PBEsol ΔSCF on r2SCAN+rVV10 geometries gives an O atom (in a molecule with no bond to the surface; bonded to C; accepting an H bond from O) of intact adsorbed CF3COOH on a-SiO2 functionalized with OH at 4.1 groups/nm² (adsorbate coverage of 0.69 per nm²) (remark: not checked against measurements; one small patch, and a learned potential made the glass; the surface is metastable, as it has a lower form) a core-level O 1s binding-energy shift (relative to O bonded to C in gaseous CF3COOH) of -0.75 eV.

RPBE + defect scattering theory gives cubic Ni3Si (#221) (remark: not checked against measurements; it's magnetic in only some functionals) a residual resistivity per at.% of excess Ni (dilute limit, with Ni on Si's site as the compensating defect) of 73.2 μΩ cm.

LAK on r2SCAN geometries predicts that an In atom (bonded to 5 O; 3.38 Å from the defect) at an O vacancy (charge +2; the missing O was bonded to 3 In and 1 Zn; nearest metals Zn at 1.9 Å, In at 2.1 Å, In at 2.4 Å, In at 2.9 Å and In at 3.3 Å) in indium zinc oxide (amorphous, 2 In per 1 Zn) (remark: such values missed their lab check, which had only other elements; a learned potential made the glass; includes a lasting rearrangement of the glass) has a quadrupole coupling C_Q of ¹¹⁵In of -196 MHz.

r2SCAN predicts that C_O-Cl_O in sapphire (Al2O3) (charge state +1) has a Bader charge of Al (mean over 2 atoms 2.6 Å from the defect's centre) of 2.50 e, a Bader charge of Al (one atom 2.8 Å from the defect's centre) of 2.49 e, a Bader charge of O (one atom 3.1 Å from the defect's centre) of -1.68 e, a Bader charge of O (one atom 3.2 Å from the defect's centre) of -1.67 e, a Bader charge of O (one atom 3.3 Å from the defect's centre) of -1.68 e and a Bader charge of O (mean over 2 atoms 3.6 Å from the defect's centre) of -1.67 e.

BEEF-vdW on rescaled rev-vdW-DF2 geometries gives C in a subsurface interstitial site of stepped Ir(211) (1.4 carbon atoms per nm², in the most stable of the sites lying 2.15 to 4.3 Å under the surface) (remark: the same calculation in rev-vdW-DF2 missed its lab check on pure metals) an absorption energy (C taken from gaseous CH4 minus 2 H2, negative if exothermic) of 3.47 eV and an energy relative to C on the surface of 2.16 eV.

transition-state theory on ωB97M-V//r2SCAN+rVV10 gives the reaction MoO2Br* + H2 → MoHOBr(OH)* on amorphous Si3N4 with 4.3 NH2 and 4.3 NH per nm², carrying the product of N-H* + MoO2Br2 → N-MoO2Br* + HBr (1.16 nm² cell, gas at 10 Pa) (remark: not checked against measurements; a lower path may exist; its edge-sharing tetrahedra may be unusually reactive; one patch of a glass that a learned potential made; the precursor's own reaction is doubtful; the product can fall back, so it assumes a further step that takes 1 s; the slab has a lower form; with estimated vibrations) a log10 of the net rate per site in s⁻¹, ignoring competing reactions (150 °C) of -22.9, a log10 of the net rate per site in s⁻¹, ignoring competing reactions (250 °C) of -18.2, a log10 of the net rate per site in s⁻¹, ignoring competing reactions (350 °C) of -16.7 and a log10 of the net rate per site in s⁻¹, ignoring competing reactions (450 °C) of -16.0.

r2SCAN on r2SCAN+rVV10 geometries gives an O atom (bonded to C and Si, and to Hf of the surface) of intact adsorbed SiMe3(OEt) on hydroxylated (-111) surface of monoclinic HfO2 with 2.3 terminal and 2.3 bridging OH groups per nm² (adsorbate coverage of 0.76 per nm²) a Bader charge of O (ground state) of -1.38 e, a Bader charge of O (with the core hole, counting its charge) of -0.81 e and an adsorbate's gain of Bader electrons with the core hole (which overstates the charge transfer) of 0.13.

rev-vdW-DF2 predicts that the band of the C-H stretch of CH2 bonded to C and N (the higher in wavenumber of 2 such; one mode per cell) at the reacting site after the step Si-H* + Hf(NEtMe)4 → Si-NEtMe* + HfH(NEtMe)3 on Si(100)-(2×1), with one H on each dimer atom (1.2 nm² cell) (remark: the product may have lower forms) has a mean length of the stretching bonds of 1.108 Å.

transition-state theory with Eckart tunneling on ωB97M-V//ωB97X-D3(BJ) gives the gas-phase reaction Si(CH3)3(N(CH3)2) + Si(OCH3)(OSiH3)3 → Si(CH3)3(OCH3) + Si(OSiH3)3(N(CH3)2) (second reactant: a molecular model of a methoxy group; surface modeled: silica) (remark: not checked against measurements; part of the path wasn't followed, so the barrier may be higher) a log10 of the reaction probability per collision (100 °C, high-pressure limit) of -19.6, a log10 of the reaction probability per collision (200 °C, high-pressure limit) of -17.6, a log10 of the reaction probability per collision (300 °C, high-pressure limit) of -16.2 and a log10 of the reaction probability per collision (400 °C, high-pressure limit) of -15.2.

r2SCAN on r2SCAN+rVV10 geometries gives a C atom (bonded to H, 2 C and Sn) of gaseous tris(dimethylamido)(isopropyl)tin (Sn(iPr)(NMe2)3) (gas phase, single molecule) a Bader charge of C (ground state) of -0.27 e and a Bader charge of C (with the core hole, counting its charge) of -1.13 e.

r2SCAN gives molybdenum atom in place of aluminum at the Σ5 [001](210) symmetric tilt grain boundary in L12 Al3Sc (ground-state solute position, one solute per 1.12 nm² of boundary) a shortest Mo-Al distance from the solute of 2.67 Å, a shortest Mo-Sc distance from the solute of 2.93 Å and a Voronoi volume of the Mo solute of 15.9 Å³.

HSE06 on r2SCAN geometries gives the Si vacancy at the Si core of the Frank partial of vacancy type in hexagonal SiC (#186) (4H polytype, b = 1/4[0001], ξ along ⟨11-20⟩, faulted (0001) plane, lowest-energy core among those searched, 12.3 Å line length per defect) (remark: the same calculation in r2SCAN missed its lab check in Si; a neighbour fills the vacancy at the core or in the bulk) a binding energy to the dislocation (positive if they attract, Fermi level 0.59 eV above the valence band) of 3.38 eV and a binding energy to the dislocation (positive if they attract, Fermi level 2.27 eV above the valence band) of 3.87 eV.

r2SCAN with HSE06 band edges predicts that the point defect As_Mg in MgAl2O4 spinel (#227) (remark: an unsure finite-size correction) has a zero phonon line (electron capture at charge +3) of 4.23 eV, a relaxation energy (electron capture at charge +3) of 2.13 eV, a mean phonon energy (electron capture at charge +3) of 89 meV, a lower bound on the Huang Rhys factor (electron capture at charge +3) of 24.0, a classical barrier to nonradiative capture (electron capture at charge +3) of 0.52 eV and an emission width at 300 K (electron capture at charge +3) of 1.06 eV.

harmonic transition-state theory on optB88-vdW//rev-vdW-DF2 predicts that *MoCl5 + *Al → *MoCl4 + *AlCl on Mo(321) (remark: the same calculation in rev-vdW-DF2 missed its lab check on barriers; the barrier may be far too high, as the path may not begin at the reactant's lowest pose) has a log10 of the forward rate constant in s⁻¹ (200 °C, per site at unit coverages) of 4.5, a log10 of the forward rate constant in s⁻¹ (300 °C, per site at unit coverages) of 5.9, a log10 of the forward rate constant in s⁻¹ (400 °C, per site at unit coverages) of 6.9 and a log10 of the backward rate constant in s⁻¹ (300 °C, per site at unit coverages) of -1.5.

r2SCAN + transition-state theory with r2SCAN vibrations gives hexagonal Ti5Si3 (#193) (off-stoichiometric, +0.2 at.% Ti) (remark: this method missed its lab check on diffusion in compounds; uses lower magnetic states in which it wasn't relaxed; a lower path may exist) a Arrhenius activation energy at 300 °C of the net-transport (not tracer) diffusivity of Si (along c) of 3.20 eV, a log10 of the net-transport (not tracer) diffusivity of Si in cm²/s at 100 °C (along c) of -46.8, a log10 of the net-transport (not tracer) diffusivity of Si in cm²/s at 300 °C (along c) of -31.8, a log10 of the net-transport (not tracer) diffusivity of Si in cm²/s at 400 °C (along c) of -27.6, a prefactor of the net-transport (not tracer) diffusivity of Si (along c) of 0.0002 cm²/s and an activation volume of the net-transport (not tracer) diffusivity of Si (along c) of 0.63 atomic volumes.

r2SCAN gives a free-standing (110) slab, 1.05 nm thick, of cubic RhAl (#221) (thickness: 5 atomic layers, top-side adsorbate: ordered N at 8 atoms/nm², temperature: 300 K, transport direction: [001]) (remark: not checked against measurements; magnetic here, unlike the bulk, perhaps spuriously; functionals differ widely on its moments; the adsorbed layer is unstable against desorbing as molecules) a ballistic conductance per width of 7.95 G₀/nm, a ballistic conductance per cross-sectional area of 0.585 ×10¹⁵ S/m², a ratio to the bulk's ballistic conductance per area of 1.25, a ratio to the bulk's conductivity (at the same constant relaxation time) of 0.975, a share of the ballistic conductance in the majority spin channel of 49 % and a ratio to the clean film's ballistic conductance (along the same crystal direction) of 0.881.